DFT results

r2SCAN on r2SCAN+rVV10 geometries gives niobium substituting for gallium at the 180-degree domain wall on (10-10) in wurtzite GaN (the zigzag inversion boundary IDB*, charge +2, one defect per 99 Å² of wall, wall moving held flat) (remark: not checked against measurements; uncorrected for its images' field, which can attract the wall) a domain-wall step barrier through the defect, easier direction of 2.717 eV, a domain-wall step barrier through the defect, harder direction of 2.914 eV, an overall energy barrier for the domain wall to pass the defect, easier direction of 3.618 eV and an overall migration barrier of the domain wall past the defect in the harder direction of 3.680 eV.
HSE06 on r2SCAN+rVV10 geometries gives ytterbium substituting for aluminum at the 180-degree domain wall on (11-20) in wurtzite AlN (the armchair inversion boundary, charge 0, one defect per 107 Å² of wall, wall moving held flat) (remark: not checked against measurements) a domain-wall step barrier through the defect, easier direction of 1.837 eV, a domain-wall step barrier through the defect, harder direction of 1.837 eV, an overall energy barrier for the domain wall to pass the defect, easier direction of 2.115 eV, an overall migration barrier of the domain wall past the defect in the harder direction of 2.115 eV and a clean-wall barrier for an equal wall area of 2.017 eV.